| crystal | system | method | remark | Fermi level above the amorphous InGaZn4O7 VBM at which charge states 0 and -1 have equal formation energy [eV] |
|---|---|---|---|---|
| interstitial-type N defect near the boundary of non-crystalline Al2O3 on non-crystalline InGaZn4O7 | located 1.7 Å inside the amorphous InGaZn4O7 layer from interface 1, coordinated by 1 Al + 2 O at charge +3 and by 1 O + 3 Zn at charge -1 | HISS | one site in one model; the glass itself may hold the carrier; the same calculation in HSE06 missed its lab check | 3.28 |